{"formula": "CdHgBaAs2", "sg": "No. 119", "xc": "r2SCAN+rVV10", "average volume per atom [Å³ per atom]": 26}
{"formula": "HgPtPd4Gd2", "sg": "No. 65", "xc": "r²SCAN", "crystal density [g/cc]": 12.95, "formation energy ΔE_cp relative to the most competing phases [meV/atom]": -6, "crystal binding energy relative to isolated atoms [eV/atom]": 4.65, "D(E_F) [per eV per atom]": 0.16}
{"formula": "NiAs-type CoS", "sg": "No. 194", "xc": "r²SCAN", "remark": "the magnetic order is undecided", "maximum magnetic moment on an individual atom [Bohr magnetons]": 1.64, "magnetization [T]": 0.00, "unsigned degree of spin polarisation at E_F [%]": 0.0}
{"formula": "CrCoF6", "sg": "No. 14", "xc": "r2SCAN+U", "ΔH_f [eV/atom]": -2.6}
{"formula": "SbSe7I", "sg": "P-1", "xc": "HSE06", "computed band gap [eV]": 1.4}
{"formula": "CrLi2KF6", "sg": "No. 162", "xc": "r2SCAN+U", "crystal density [g/cc]": 2.53, "formation energy ΔE_cp relative to the most competing phases [meV/atom]": 50}
{"formula": "Cs2Te", "sg": "No. 62", "experimental value": "density = 4.3 g/cm³ (pycnometric)", "xc": "r2SCAN+rVV10", "crystal density [g/cc]": 4.49, "formation energy ΔE_cp relative to the most competing phases [meV/atom]": -163, "crystal binding energy relative to isolated atoms [eV/atom]": 2.61}
{"formula": "BaSr3Fe4O11", "sg": "Cmmm", "xc": "r2SCAN+U", "remark": "the crystal is unstable", "reaction energy for O2 evolution [eV per molecule]": 1.39}
{"formula": "Li4CdO3", "sg": "Cm", "xc": "r²SCAN", "crystal density [g/cc]": 3.90, "formation energy ΔE_cp relative to the most competing phases [meV/atom]": 63, "crystal binding energy relative to isolated atoms [eV/atom]": 3.73}
{"formula": "VCoGe", "sg": "Pnma", "case": "no spin", "xc": "r²SCAN", "crystal density [g/cc]": 8.03, "crystal binding energy relative to isolated atoms [eV/atom]": 4.66, "D(E_F) [per eV per atom]": 0.353}
{"formula": "Sc2Mn3Ge", "sg": "Ama2", "xc": "r²SCAN", "magnetic moment per atom [μB per atom]": 0.0}
{"formula": "Fe2CuLiTe4", "sg": "No. 121", "xc": "r²SCAN", "ΔH_f [eV/atom]": -0.3}
{"formula": "Ca3Pb", "sg": "Pm-3m", "xc": "r²SCAN", "average volume per atom [Å³ per atom]": 32}
{"formula": "MnLi3P2", "sg": "No. 122", "xc": "r²SCAN", "maximum magnetic moment on an individual atom [Bohr magnetons]": 3.75, "magnetization [T]": 0.48, "unsigned degree of spin polarisation at E_F [%]": 100, "energy of the lowest non-ferromagnetic order relative to the ferromagnetic state [meV per magnetic atom]": 68}
{"formula": "CsRb2LiCl4", "sg": "P4/mmm", "xc": "r2SCAN+rVV10", "crystal density [g/cc]": 3.25, "formation energy ΔE_cp relative to the most competing phases [meV/atom]": 57, "crystal binding energy relative to isolated atoms [eV/atom]": 3.37}
{"formula": "Sn2Au4Cs", "sg": "No. 67", "xc": "r²SCAN", "computed band gap [eV]": 0.0}
{"formula": "AlSO5H", "sg": "No. 15", "xc": "r²SCAN", "magnetic moment per atom [μB per atom]": 0.0}
{"formula": "GaTeCl", "sg": "No. 58", "xc": "r2SCAN+rVV10", "energy of exfoliation [meV/Å^2]": 15.4}
{"formula": "PtMnAc2O6", "sg": "No. 225", "xc": "r2SCAN+U", "ΔH_f [eV/atom]": -2.6}
{"formula": "RbOH·3H2O", "sg": "No. 8", "xc": "r2SCAN+rVV10", "magnetic moment per atom [μB per atom]": 0.0}
{"formula": "InSnCl3", "sg": "P63mc", "xc": "r²SCAN", "ΔH_f [eV/atom]": -1.0}
{"formula": "antiperovskite PtCr3N", "case": "no spin", "xc": "r2SCAN+rVV10", "ΔH_f [eV/atom]": -0.2}
{"formula": "BaInO2F", "sg": "P4/mmm", "xc": "r²SCAN", "magnetic moment per atom [μB per atom]": 0.0}
{"formula": "Cr3O8", "sg": "No. 12", "xc": "r2SCAN+rVV10", "modulus of rigidity [GPa]": 24.5, "Young's modulus (Y) [GPa]": 60.1}